Within DFT-PBE, a (010)-oriented surface of mattagamite (CoTe2) (d_slab = 6.3 Å) (remark: doubtful) is found to have a near-Fermi-level density of states (DOS, window half-width ≈ 0.2 eV) of 0.496 states/eV per atom, a spin polarization near the Fermi level of -37.27 % and a maximum local spin moment of 0.809 μ_B.
Within DFT-PBE, a (010)-oriented surface of Cs-Rb compound CsRb [#11] (d_slab = 12.6 Å) (remark: doubtful: the k-mesh, or the interpolation on it, may be too coarse) is found to have a near-Fermi-level density of states (DOS, window half-width ≈ 0.2 eV) of 0.804 states/eV per atom.